DFT results

| formula | space group | case | method | remark | result |
|---|---|---|---|---|---|
| HfGe | Fm-3m | Si substituting for Ge, 1 in 16 | N12 | - | mean density of states in a window of roughly ±0.4 eV centred on E$_{F}$ 0.275 states/eV per atom |
| A15 Ta$_{3}$Sn | - | Ir$_{Sn}$ defect, substituted fraction x = 1/8 | r²SCAN+D3(BJ)-ATM+SOC | - | mean density of states in a window of roughly ±0.4 eV centred on E$_{F}$ 0.878 states/eV per atom |
| NbWIr$_{3}$Co$_{3}$ | Amm2, orthorhombic | Zn$_{Co}$ defect (site 2 of 2), substituted fraction x = 1/12 | r²SCAN+rVV10 | - | mean density of states in a window of roughly ±0.4 eV centred on E$_{F}$ 0.511 states/eV per atom; spin polarisation in the vicinity of the Fermi level -9.54 %; net spin magnetisation per cell 10.31 Bohr magnetons; maximum local spin moment 1.373 Bohr magnetons |
| PtPdSi$_{2}$ | Pmc2$_{1}$, orthorhombic | - | BLYP | - | mean density of states in a window of roughly ±0.4 eV centred on E$_{F}$ 0.258 states/eV per atom |
| Ni$_{3}$Si | Pm$\bar{3}$m, cubic | Rh$_{Si}$ defect, substituted fraction x = 1/8 | DFT-PBEsol | - | mean density of states in a window of roughly ±0.4 eV centred on E$_{F}$ 0.944 states/eV per atom |
| BaAg3Sn | I4mm | Zn substituting for Ag (5-fold site), 1 in 15 | DFT-r2SCAN | doubtful: the average over energy may be far from the value at the Fermi level itself, and can even change the other way | mean density of states in a window of roughly ±0.4 eV centred on E$_{F}$ 0.393 states/eV per atom |
| Zr$_{2}$TaNbTe$_{8}$ | P$\bar{3}$m1, trigonal | - | vdW-DF-C09 | - | mean density of states in a window of roughly ±0.4 eV centred on E$_{F}$ 0.515 states/eV per atom |
| Ti6Ir5 | Cmmm | neutral Ir interstitial, 33-atom cell | HLE17 | - | mean density of states in a window of roughly ±0.4 eV centred on E$_{F}$ 1.088 states/eV per atom |